First-principles data

formula, system, method, remark, Bader partial charge on that oxygen [e]
interstitial oxygen in amorphous indium zinc oxide (In:Zn = 1:3), "defect charge state -1, O forming 1.97, 2.02 and 2.03 Å bonds with Zn", r²SCAN, a learned potential made the glass, -0.93